Compound; Space group; System; experiment; Method; Remark; Result
rhombohedral SnZn2GeO6; R3, No. 146; -; -; MACE-MPA-0 (machine-learned potential); -; bulk modulus B 184 GPa
hexagonal ordered Hf0.5Ti0.5C; P-6m2, No. 187; -; -; DFT (r2SCAN); doubtful: it includes the strain energy of another functional's geometry; formation energy from the elements -0.9 eV/atom
hexagonal FeNaN; P6_3mc, No. 186; +1% biaxial strain parallel to (10-10), zero out-of-plane strain; -; DFT (PBE); -; "mean nearest-neighbour distance 2.073 angstrom; minimum first-shell distance around Fe 1.801 angstrom; maximum first-shell bond length around iron 1.805 angstrom"
antifluorite Mg2Sn; Fm-3m; -; formation enthalpy -18.3 kcal/mol, or -0.265 eV/atom (298 K); DFT (PBE); -; formation energy from the elements -0.2 eV/atom
rhombohedral Pt2LaSi; R-3m, No. 166; -; -; DFT (PBEsol); -; mean atomic volume 20 Å³/atom
cubic Al4FeHgS8; F-43m, No. 216; -; -; MACE-MPA-0 (machine-learned potential); -; mean atomic volume 19 Å³/atom
Zr2InSi; P63/mmc; -; -; MACE-MPA-0 (machine-learned potential); -; "isotropic shear modulus μ (Hill approximation) 42.69 GPa; aggregate Young's modulus Y (VRH) 111.5 GPa; elastic tensor component C11 120.0 GPa; elastic tensor component C12 70.42 GPa; elastic tensor component C13 82.07 GPa; elastic tensor component C33 175.7 GPa"
tetragonal WGe2 (tungsten digermanide); I4/mmm, No. 139; under 4.5 GPa pressure; -; DFT (PBEsol); -; change in cell volume -2.209 %